Computed values

Q: What does HSE12s give for Hf<sub>2</sub>Pt<sub>2</sub>Se<sub>3</sub>Te<sub>5</sub> in Cm?
A: The density of states N(E) averaged over approximately E<sub>F</sub> ± 0.4 eV is 0.117 states/eV per atom.

Q: What does HISS give for the (001) MnMo<sub>5</sub>Nb<sub>6</sub> surface in Immm (20.2 Å thick) (remark: doubtful: it includes the strain energy of another functional's geometry)?
A: The γ<sub>surf</sub> is 3.01 J/m².